First-principles data

r2SCAN+rVV10 predicts that magnesium hexafluoroantimonate [P-1] has a rms displacement along one axis at 298 K (Mg) of 0.101 Å, a rms displacement along one axis at 298 K (Sb) of 0.095 Å and a rms displacement along one axis at 298 K (F) of 0.128 Å.